compound & theory & aluminum-hydrogen distance in the activated complex (bond being broken) [Å] & TS imaginary mode frequency with a frozen slab (absolute value) [cm-1] & Bader charge on the adsorbate in the transition state (net) [e] & zero-point vibrational energy correction to the forward reaction barrier [eV] \\
\hline
loss of one H from AlH$_2$(N(CH$_3$)$_3$)* to form AlH(N(CH$_3$)$_3$)* and H* on Al-terminated NiAl(100) & rev-vdW-DF2 & 2.92 & 462 & -1.12 & -0.06 \\